Computed values

Crystal; Case; Theory; Remark; Result
Zn(C2H5)2 adsorbed on Ir(111) precovered with 4.8 C2H5 per nm²; 1.03 nm² cell; rev-vdW-DF2; "this method missed its lab check on clean surfaces; it may split as it lands"; ΔE_ads (negative for stable adsorption) -0.62 eV
aniline adsorbed on clean ZrN(100); molecular adsorbate, areal density 0.73 nm⁻²; r2SCAN+rVV10 in VASP; this method missed its lab check; binding energy to the surface (negative if bound) -1.69 eV
iPrOH adsorbed on hydroxylated bixbyite In2O3(111), with 3.4 bridging OH per nm²; molecular adsorbate, areal density 0.56 nm⁻²; RPBE-D3//r2SCAN+rVV10; not checked against measurements; binding energy to the surface (negative if bound) -1.00 eV
H2 on the Al-terminated (10-11) surface of Ni2Al3; -; RPBE//rev-vdW-DF2; the same calculation in rev-vdW-DF2 missed its lab check; ΔE_ads (negative for stable adsorption) 0.01 eV